DFT results

Task: estimate the r2SCAN+rVV10 result for C18H19F2FeN6O3S2 (Cc).
Answer: lowest optical phonon at the zone centre (negative if imaginary) 37.70 cm⁻¹

Q: What does DFT-PBEsol give for Li₂HCl (R-3m) (+1% equibiaxial strain in (0001))?
A: The hole mass (harmonic mean over directions) is 0.752 m_e, the energy relative to the unstrained cell is 0.297 meV/atom and the mean in-plane stress, positive in tension is 0.861 GPa.

Task: estimate the HISS+SOC result for Ru4Cu5Al3 (P3m1).
Answer: calculated band gap 0.00 eV

Q: What does TPSSh give for Pt₅S₈Se₂ (P-3m1) (P = 0.5 GPa)?
A: The calculated band gap is 0.89 eV.

Q: What does DFT-PBEsol give for Hf₃NbAl₁₂ (Im-3m) (in the unit cell of Ti₃NbAl₁₂)?
A: The reflectance at 589 nm is 49.15 %, the refractive index at 589 nm is 2.475, the extinction coefficient at 589 nm is 2.719, the refractive index at 193 nm is 1.154 and the extinction coefficient at 193 nm is 2.818.

Task: estimate the r2SCAN+D3(BJ) result for SrBi₂S₄ (R-3m) (R-3m chemical order, 20% hetero-pairs).
Answer: density of states within about 0.4 eV of the Fermi level 0.568 states/eV per atom and energy relative to the R-3m order with 40% unlike pairs 197.9 meV/atom

Q: What does hybrid DFT (HSE06) give for Y₄AsSb₂Se (P2/m)?
A: The volume is 26.8 Å³/atom.

Q: What does rigid-ion Morse (force field) give for Cu₂FeAlO₄ (P312)?
A: The highest zone-centre vibration of the computed cell is 954.7 cm⁻¹ and the energy relative to the P-3m1 order is -13.59 meV/atom.